Within the study of doping limits (r2SCAN+rVV10, against HSE06's band edges), ordered Mg$_{2}$Ge$_{0.5}$Si$_{0.5}$ [R-3m] is found to have a p-type doping limit above the valence-band top of -0.39 eV and a n-type doping limit below the conduction-band bottom of -0.65 eV. CdAs$_{2}$ [I4$_{1}$22] was studied in the study of doping limits (r2SCAN+rVV10, against HSE06's band edges), where its p-type doping limit above the valence-band top equals 0.09 eV and its n-type doping limit below the conduction-band bottom equals -0.43 eV. CdGeP$_{2}$ chalcopyrite was studied in the study of doping limits (r2SCAN, against HSE06's band edges), where its p-type doping limit above the valence-band top equals -0.07 eV and its n-type doping limit below the conduction-band bottom equals 0.01 eV. Within the study of doping limits (r2SCAN+rVV10, against HSE06's band edges), PdSeS [P2$_{1}$2$_{1}$2$_{1}$] is found to have a p-type doping limit above the valence-band top of -1.35 eV and a n-type doping limit below the conduction-band bottom of -0.09 eV. Within the study of doping limits (r2SCAN, against HSE06's band edges), MgCd$_{2}$Se$_{2}$S [Cmc2$_{1}$] is found to have a p-type doping limit above the valence-band top of -0.02 eV and a n-type doping limit below the conduction-band bottom of -0.63 eV. Within the study of doping limits (r2SCAN+rVV10, against HSE06's band edges), TlYTe$_{2}$ [R-3m] is found to have a p-type doping limit above the valence-band top of -1.04 eV and a n-type doping limit below the conduction-band bottom of 0.36 eV. AgZn2GaSe4 [I-42m] was studied in the study of doping limits (r2SCAN, against HSE06's band edges), where its p-type doping limit above the valence-band top equals 0.39 eV and its n-type doping limit below the conduction-band bottom equals 0.43 eV.